Computed values

crystal & case & functional & remark & result \\
\hline
transition state for diffusion of S into the Si-terminated tetragonal MoSi2(112) surface & 1.2 S/nm², most stable subsurface site at depth ≤ 2.15 Å ↔ most stable site at depth 2.15–4.3 Å & rev-vdW-DF2 & the saddle leads to a state with a displaced host atom & vertical position of S above the clean surface's outermost atoms -3.85 Å; S–Si nearest-neighbour distance 2.16 Å; S–Mo nearest-neighbour distance 2.27 Å; Bader charge on S -1.50 e \\
Ni/Si-terminated NiSi(111) with one Si atom 0.3 Å below the surface replaced by S & shortest axis b, longest axis c & rev-vdW-DF2 & - & vertical position of S above the clean surface's outermost atoms -0.12 Å; off-center displacement of S 0.21 Å; S–Ni nearest-neighbour distance 2.16 Å; Bader charge on S -0.54 e; maximum host-atom displacement 0.17 Å \\